First-principles data

Crystal & Symmetry & Case & Theory & Result \\
\hline
La2NiGe6 & Cmce & - & DFT-r2SCAN & calculated density 6.83 g/cm^3; energy above the convex hull of competing phases 25 meV per atom; atomization energy per atom 4.57 eV atom⁻¹; DOS at the Fermi level 0.27 per eV per atom \\
Mg$_2$Rh$_2$B & I4/mmm, No. 139 & - & DFT-PBEsol & volume 13.8 Å³/atom \\
ZnGaAlGeN$_4$ & I$\bar{4}$, No. 82 & temperature: 600, bands: hse06, carriers: holes, doping: 21 & AMSET (r2SCAN's bands fitted to HSE06's, with spin-orbit coupling) & p-type Seebeck coefficient S (AMSET, p = 10²¹ cm⁻³, T = 600 K) 173 uV/K; (S²σ)_max for hole doping (AMSET, T = 600 K) 64.0 μW/(cm K²); p-type PF_max (AMSET, best axis, 600 K) 67.4 μW/(cm K²); AMSET peak σS² along the most favorable axis divided by σS² along the least favorable axis at equal p-type doping and 600 K 1.2; ZT_max (p-type, T = 600 K, κ$_{ph}$ assumed) 1.55 \\
Sr$_4$SnO$_6$ & R$\bar{3}$c, No. 167 & - & a model fitted to full electron-phonon transport (PBEsol, on bands fitted to HSE06's) & peak directionally averaged thermoelectric power factor for electrons, predicted by a model fit to full matrix elements 2.0 μW/(cm K²) \\